Calculations on the displacement of one H₂O from [Mg(H₂O)₆]²⁺(aq) by C₂H₃O₂⁻(aq) to form [Mg(C₂H₃O₂)(H₂O)₅]⁺(aq) (ligand, in any protonation state: acetate) with r2SCAN-D4/SMD//B3LYP-D4 with 12 explicit outer waters (remark: the same calculation in ωB97M-V/SMD missed its lab check; the method's mean absolute error on like measurements is 1.9 log units) yield a log10 of the binding constant at 25 °C of 2.0.